Crystal & Space group & Method & Result \\
\hline
C17H16O4S2 & C2/c & r2SCAN+rVV10 & hole effective mass at 5° from the a axis 3.0 m0; hole effective mass along the b axis 5.5 m0; mh* (5° from c*) 8.7 m0 \\
Zn2Mg2CsP3 & Pmmm & r2SCAN & mh* along a 0.43 m0; hole effective mass along the b axis 2.1 m0; mh* (∥ c) 2.3 m0 \\
GaMgF5 & C2221 & r2SCAN & mh* (∥ c) 8.0 m0; mh* along a 16 m0; hole effective mass along the b axis 42 m0 \\
IrLi4O5 & P-1 & r2SCAN & effective mass of holes at 13° to the ac-plane normal 7.0 m0; hole band mass in a direction inclined at 7° to [001] 15 m0; m* of holes at 6° from the normal to (100) 16 m0 \\
C7H7NO3S & P-1 & r2SCAN+rVV10 & hole mass along an axis tilted 18° from [1−10] 2.9 m0; hole mass along an axis tilted 4° from [111] 7.5 m0; hole mass along an axis tilted 17° from [01−1] 12 m0 \\
ZnBiRbF6 & P-31c & r2SCAN & effective hole mass parallel to the ab plane 6.3 m0 \\
ordered Rb0.5Na0.5TlCl2 & P2/m & r2SCAN+rVV10 & hole band mass in a direction inclined at 7° to [001] 1.3 m0; hole effective mass along the b axis 2.8 m0; m* of holes at 7° from the normal to (100) 3.2 m0 \\
CsAuH4 & C2/c & r2SCAN & m* of holes at 8° from the normal to (100) 0.69 m0; hole band mass in a direction inclined at 8° to [001] 2.2 m0; hole effective mass along the b axis 2.4 m0 \\
PuMgK2S4 & P2/m & r2SCAN & hole effective mass along the b axis 0.41 m0; hole effective mass at 4° from the a axis 4.0 m0; mh* (4° from c*) 25 m0 \\
PuPb2O5 & C2/m & r2SCAN & hole effective mass along the b axis 25 m0 \\
ScCuPbSe2S & Cmcm & r2SCAN & mh* along a 0.49 m0; mh* (∥ c) 1.6 m0; hole effective mass along the b axis 2.5 m0 \\
CsAsSe3 & P21 & r2SCAN+rVV10 & hole mass along an axis tilted 9° from [101] 1.4 m0; hole effective mass along the b axis 1.8 m0; hole mass along an axis tilted 20° from [10−1] 4.8 m0 \\
LuSr2SbO6 & C2/m & r2SCAN & hole effective mass at 15° from the a axis 1.2 m0; hole effective mass along the b axis 1.8 m0; mh* (15° from c*) 3.0 m0 \\
MnZn2S3 & Cc & r2SCAN & hole effective mass at 8° from the a axis 1.2 m0; hole effective mass along the b axis 1.5 m0; mh* (8° from c*) 4.9 m0 \\
K4PaNp3O12 & C2/m & r2SCAN & mh* (∥ c) 17 m0 \\
Th2NBr3 & C2/m & r2SCAN+rVV10 & hole effective mass along the b axis 5.0 m0; m* of holes at 13° from the normal to (100) 22 m0; hole band mass in a direction inclined at 13° to [001] 32 m0 \\
CrAlIn2Se6 & C2/c & r2SCAN & hole effective mass along the b axis 0.62 m0; hole effective mass at 4° from the a axis 0.67 m0; mh* (4° from c*) 4.9 m0 \\
Bi6TiO16P2 & C2 & r2SCAN & mh* (14° from c*) 3.3 m0; hole effective mass along the b axis 5.9 m0; hole effective mass at 14° from the a axis 16 m0 \\
C13H17ClN4O4 & P21 & r2SCAN+rVV10 & mh* normal to the bc plane 3.3 m0; mh* (∥ c) 20 m0 \\
NpLa3Tl3S8 & R-3m & r2SCAN+rVV10 & effective hole mass parallel to the ab plane 1.1 m0; mh* (∥ c) 0.59 m0 \\
Y3AsS6 & Cmc21 & r2SCAN & mh* (∥ c) 0.56 m0; mh* along a 2.0 m0; hole effective mass along the b axis 4.1 m0 \\
ordered Cs0.5Li0.5AgBr2 & I222 & r2SCAN+rVV10 & hole effective mass along the b axis 0.65 m0; mh* along a 0.78 m0; mh* (∥ c) 1.0 m0 \\
Cu2RbBrCl2 & P21/m & r2SCAN+rVV10 & mh* (∥ c) 4.5 m0; hole effective mass along the b axis 19 m0 \\
Zn3Mn3As4O16 & P21/c & r2SCAN+U & hole effective mass along the b axis 30 m0; hole band mass in a direction inclined at 9° to [001] 30 m0 \\
Li4ZnH6 & Cc & r2SCAN & hole effective mass along the b axis 1.1 m0; hole effective mass at 10° from the a axis 1.8 m0; mh* (10° from c*) 3.0 m0 \\
C13H12O5 & P21 & r2SCAN+rVV10 & hole effective mass along the b axis 8.4 m0; m* of holes at 8° from the normal to (100) 25 m0; hole band mass in a direction inclined at 8° to [001] 29 m0 \\
GeV2I6 & C2/m & r2SCAN+U+rVV10 & hole effective mass along the b axis 1.3 m0; hole band mass in a direction inclined at 10° to [001] 1.4 m0; m* of holes at 10° from the normal to (100) 3.7 m0 \\
C11H17N3O4S & P-1 & r2SCAN+rVV10 & mh* (11° from b) 7.4 m0; m* of holes at 30° from the normal to (100) 24 m0; mh* (16° from c*) 37 m0 \\
Rh2MnNa2S6 & C2/m & r2SCAN & hole effective mass at 13° from the a axis 0.66 m0; hole effective mass along the b axis 1.9 m0; mh* (13° from c*) 2.9 m0 \\
Na3Tl3CrO8 & R-3m & r2SCAN & effective hole mass parallel to the ab plane 3.0 m0 \\
CrInBa2Te5 & Cmc21 & r2SCAN+rVV10 & mh* (∥ c) 0.30 m0; mh* along a 0.41 m0; hole effective mass along the b axis 43 m0 \\
CuPS4 & C2/c & r2SCAN+rVV10 & hole band mass in a direction inclined at 8° to [001] 1.8 m0; hole effective mass along the b axis 2.8 m0; m* of holes at 8° from the normal to (100) 9.1 m0 \\